First-principles data

At the DFT (r2SCAN) level, a Ga atom (bonded to 4 O; 3.06 Å from the defect) at interstitial H (charge -1; as H on metal; nearest metals In at 1.9 Å, In at 2.1 Å, Ga at 3.1 Å, Zn at 3.3 Å and Zn at 3.5 Å) in low-density amorphous InGaZnO4 (5.24 g/cm³) (remark: such values missed their lab check; a learned potential made the glass; usually not the lowest form at this charge; the sign means little, as η is near 1) shows a C_Q (e²qQ/h) of ⁷¹Ga of -11.7 MHz and an EFG asymmetry parameter η of 0.96.